{"compound": "Mg3F2Br4", "space_group": "I4/mmm", "system": "+2.4% biaxial strain in the (001) plane", "method": "RPBE", "hole mass (harmonic mean over directions) [m_e]": 1.637, "energy relative to the unstrained cell [meV/atom]": 4.104, "mean in-plane stress, positive in tension [GPa]": 1.012}
{"compound": "Hf3Si3N8", "space_group": "P-6", "method": "PBEsol", "hole mass (harmonic mean over directions) [m_e]": 1.956}